DD-PBE0 on HSE06 geometries run on tetragonal SrTiO₃, Os substituting for Ti, charge +3, spin 1/2, about C1 symmetry, nucleus: Os with 6 O at 1.82 to 1.89 Å, part of the defect and with the most spin (remark: transition-metal guests' couplings missed their lab check; much of the isotropic part may be the PAW potential's error; the PAW potential made test molecules' isotropic parts too large; some of the distortion may be the host's own; the orbital term is left out, and may be large; the isotropic part lacks core polarization) finished: ¹⁸⁹Os isotropic hyperfine coupling constant = -308 MHz